Calculated properties

PBE+D3(BJ) predicts that a sheet of 1T-platinum(IV) selenide (1-layer-thick film) has an E_vac − E_VBM of 5.64 eV. DFT-PBE gives a (0001)-oriented surface of hexagonal diamond elemental silicon (12.7-Å-thick slab passivated with hydrogen) an E_vac − E_VBM of 4.57 eV.